Calculated properties

BaCa3Zr4O12 (space group P-42m) by SevenNet-l3i5+D3(BJ) (machine-learned potential) -> max. Γ phonon freq. (computed cell) 811.0 cm⁻¹
beta-GeTe by DFT (PBEsol) -> max. Γ phonon freq. (computed cell) 90.95 cm⁻¹